We ran PBE on CsH<sub>2</sub>AsO<sub>4</sub> (Fdd2, no. 43) and found that its formation energy is -1.38 eV/atom.
We ran HSE06 on barium platinum hydride (Ba<sub>2</sub>PtH<sub>6</sub>) (I4/mmm, no. 139) and found that its formation energy is -0.57 eV/atom.